r²SCAN gives Ca2CuAu4Ga3 (P-4m2) an absorption cross section per unit volume of a small sphere in water from 400 to 700 nm of 25 μm²/μm³ and an absorption cross section per unit volume of a small sphere in water from 700 to 1350 nm of 4.2 μm²/μm³. r²SCAN gives Rh4YCa (F-43m) an absorption cross section per unit volume of a small sphere in water from 400 to 700 nm of 16 μm²/μm³ and an absorption cross section per unit volume of a small sphere in water from 700 to 1350 nm of 2.6 μm²/μm³. r²SCAN gives T′-PdLa2O4 (I4/mmm) an absorption cross section per unit volume of a small sphere in water from 400 to 700 nm of 3.4 μm²/μm³ and an absorption cross section per unit volume of a small sphere in water from 700 to 1350 nm of 4.1 μm²/μm³. r2SCAN+rVV10 predicts that HgAsP (P-1) has an absorption cross section per unit volume of a small sphere in water from 400 to 700 nm of 11 μm²/μm³ and an absorption cross section per unit volume of a small sphere in water from 700 to 1350 nm of 9.3 μm²/μm³.